Task: estimate the r2SCAN+rVV10//rev-vdW-DF2 result for the reaction RuO(PhEt)* → Ru(PhEt)* + O* on Ru(10-11) (PhEt: ethylbenzene) (remark: the same calculation in rev-vdW-DF2 missed its lab check).
Answer: activation energy from the adsorbed reactant 0.47 eV